hybrid DFT (HSE06) predicts that silver scandium fluoride (Ag2ScF5) (space group No. 62) has a theoretical band gap of 3.8 eV.